DFT results

CrMoO6 [P4/mbm] by r²SCAN -> V/N 12 Å3/atom
wurtzite Si0.5Ge0.5, -1.2% biaxial strain in the (11-20) plane by GGA-PBEsol -> (11-20) out-of-plane strain 0.600 %
sapphire (Al2O3), at 2 GPa by GGA-PBEsol -> calculated E_g^dir 6.132 eV [measured: Al2O3 (α, R-3c) at ambient pressure: band gap = 8.8 eV (direct)]
SnGeSi [Pmm2], +1.5% uniaxial strain along [001] by SCAN -> V/N 26 Å3/atom
MgS [P6_3mc], +1.2% biaxial strain in the (0001) plane by r²SCAN -> calculated band gap 4.1 eV
CuAlGeSe4 [I-4], +2% biaxial strain in the (100) plane by PET-MAD-S 1.6 (machine-learned potential) -> V/N 24 Å3/atom
TiGa3N4 [Pm-3m] by GGA-PBE -> bulk elastic modulus 204 GPa
MnCoPt3Pd3 [P-4m2] by PET-OMat-S (machine-learned potential) -> enthalpy of formation -0.2 eV per atom
KAgBr2 [P-3m1], on the lattice of KAgCl2 by r²SCAN -> calculated band gap 3.1 eV
SnZnS2 [Pm], +2% uniaxial strain along [100] by rVV10 -> calculated band gap 0.0 eV
LaScNb2O8 [I-4], +1.5% uniaxial strain along [001] by GGA-PBEsol -> m_h* (harmonic average over directions) 1.690 mₑ, E(ε) − E(0) 1.081 meV atom⁻¹, tension-positive uniaxial stress 2.152 GPa
IrPtSi2 [P21/m], -1% biaxial strain in the (010) plane by LDA -> DOS within ~0.2 eV of E_F 0.136 states/eV per atom, E(ε) − E(0) 3.413 meV atom⁻¹, avg. in-plane stress (+ = tension) -3.919 GPa
Ga2PSb [P3m1], -1% biaxial strain in the (0001) plane by GGA-PBE -> V/N 25 Å3/atom
MgZn4O5 [P3m1], +0.5% biaxial strain in the (0001) plane by rigid-ion Morse (force field) -> V/N 12 Å3/atom
Pb3GeS4 [P4/mmm] by HSE -> calculated E_g^dir 0.689 eV
In3AlSbAs3 [P3m1] by PBE+D3 -> enthalpy of formation -0.2 eV per atom